DFT results

alpha-TeO2, Ca(Te) defect
functional: DD-RSH-CAM
remark: a further charge may be stable
highest stable charge: 0.00 e
lowest stable charge: -2 e